{"compound": "LiSrBi", "space_group": "Pnma", "system": "(100) surface", "method": "r2SCAN+rVV10", "surface energy per unit area [J m⁻²]": 0.78}
{"compound": "(010) vanadium monoxide surface", "space_group": "Cmcm, no. 63", "method": "r²SCAN", "surface energy per unit area [J m⁻²]": 1.71}
{"compound": "TlGaAlI3", "space_group": "P21/m", "system": "(10-2) surface", "method": "r2SCAN+rVV10", "remark": "perhaps lowered by a distortion", "surface energy per unit area [J m⁻²]": 0.28}
{"compound": "RuIr2O6", "space_group": "P42/mnm", "system": "(110) surface", "method": "r²SCAN", "surface energy per unit area [J m⁻²]": 1.64}
{"compound": "(102) Cs2Se2S surface", "space_group": "Pmc21, no. 26", "method": "r²SCAN", "surface energy per unit area [J m⁻²]": 0.12}
{"compound": "Ta2CP", "space_group": "P63/mmc", "system": "(10-11) surface", "method": "r²SCAN", "surface energy per unit area [J m⁻²]": 2.19}
{"compound": "(11-20) SrOs3PtSb12 surface", "space_group": "R-3, no. 148", "method": "r²SCAN", "remark": "may be polar", "surface energy per unit area [J m⁻²]": 1.13}
{"compound": "(01-12) LuCuZnAsP surface", "space_group": "P3m1, no. 156", "method": "r²SCAN", "surface energy per unit area [J m⁻²]": 0.75}
{"compound": "(211) ScMn2Co4Ga surface", "space_group": "P4/mmm, no. 123", "method": "r²SCAN", "surface energy per unit area [J m⁻²]": 1.80}
{"compound": "(301) trifluorosulfonium tetrafluoroborate surface", "space_group": "I-4, no. 82", "method": "r2SCAN+rVV10", "remark": "perhaps lowered by a distortion", "surface energy per unit area [J m⁻²]": 0.09}
{"compound": "AuIr3O8", "space_group": "Cmmm", "system": "(100) surface", "method": "r²SCAN", "surface energy per unit area [J m⁻²]": 1.11}
{"compound": "(001) Lu7BiMo4O24 surface", "space_group": "P2, no. 3", "method": "r2SCAN+U", "surface energy per unit area [J m⁻²]": 0.98}
{"compound": "(111) BiPtO surface", "space_group": "P4/nmm, no. 129", "method": "r²SCAN", "remark": "perhaps lowered by a distortion", "surface energy per unit area [J m⁻²]": 0.34}
{"compound": "(10-12) ruthenium arsenide surface", "space_group": "P63/mmc, no. 194", "method": "r²SCAN", "remark": "perhaps lowered by a distortion", "surface energy per unit area [J m⁻²]": 0.88}
{"compound": "(331) half-Heusler HfCoSb surface", "system": "non-spin-polarized", "method": "r²SCAN", "remark": "may be polar", "surface energy per unit area [J m⁻²]": 2.07}
{"compound": "(001) SnSb2Te4 surface", "space_group": "P2/m, no. 10", "method": "r2SCAN+rVV10", "surface energy per unit area [J m⁻²]": 0.26}
{"compound": "(10-10) Cs3Ag surface", "space_group": "P-6m2, no. 187", "method": "r²SCAN", "surface energy per unit area [J m⁻²]": 0.11}
{"compound": "(20-1) Pt2SnO6 surface", "space_group": "C2/m, no. 12", "method": "r²SCAN", "surface energy per unit area [J m⁻²]": 0.45}
{"compound": "LaWN3", "space_group": "R3c", "system": "(01-12) surface", "method": "r²SCAN", "remark": "may be polar", "surface energy per unit area [J m⁻²]": 1.70}
{"compound": "(101) Sc2SbO2 surface", "space_group": "I4/mmm, no. 139", "method": "r²SCAN", "surface energy per unit area [J m⁻²]": 0.74}
{"compound": "(111) GaSn2Br5 surface", "space_group": "I4/mcm, no. 140", "method": "r2SCAN+rVV10", "remark": "perhaps lowered by a distortion", "surface energy per unit area [J m⁻²]": 0.22}
{"compound": "(001) Pd5Ag3Au4 surface", "space_group": "Pmm2, no. 25", "method": "r²SCAN", "surface energy per unit area [J m⁻²]": 1.31}
{"compound": "Ta10Ga5GeC2", "space_group": "Pmma", "system": "(101) surface", "method": "r²SCAN", "surface energy per unit area [J m⁻²]": 2.41}
{"compound": "(11-1) KBaCu2Sb2 surface", "space_group": "P21/c, no. 14", "method": "r2SCAN+rVV10", "surface energy per unit area [J m⁻²]": 0.69}